Simulation summary

| crystal | space group | method | result |
|---|---|---|---|
| MgHfIr2 | P4/mmm | r²SCAN | reflectivity for light of wavelength 450 nm 45 %; reflectivity for light of wavelength 550 nm 56 %; reflectivity for light of wavelength 633 nm 62 %; reflectivity for light of wavelength 650 nm 62 % |
| Tl4SnS4 | P21/c | r²SCAN+rVV10 | Pugh's ratio B/G 2.46; speed of longitudinal sound waves 2.38 km s⁻¹; speed of sound (transverse waves) 1.22 km s⁻¹; average elastic wave velocity v$_{m}$ 1.37 km s⁻¹; Debye temperature θ$_{D}$ 134 K; lower limit of lattice thermal conductivity 0.29 W/(m·K) |
| K$_{4}$ZnW$_{3}$O$_{12}$ | #2 | r²SCAN | average partial charge on potassium by Bader partitioning 0.88 e; average partial charge on zinc by Bader partitioning 1.42 e; average partial charge on tungsten by Bader partitioning 2.93 e; average partial charge on oxygen by Bader partitioning -1.14 e |
| Y$_{4}$Ag$_{3}$Au | #123 | r²SCAN | imaginary part of the dielectric constant due to interband transitions at 3 eV 5.4; imaginary part of the dielectric constant due to interband transitions at 5 eV 5.3 |
| Pu2O(PO4)2 | Cmce | r²SCAN | magnetic moment per atom 0.62 μB per atom |
| BiPt$_{2}$O$_{4}$ | #88 | HSE06 | calculated E$_{g}$ (with SOC) 0.00 eV |
| CaPt$_{3}$Al$_{5}$ | #63 | r²SCAN | formation enthalpy -0.95 eV/atom |
| La$_{2}$MnIr$_{3}$Ge$_{4}$ | #115 | r²SCAN | density of states at the Fermi energy including spin-orbit interaction 0.56 per eV per atom |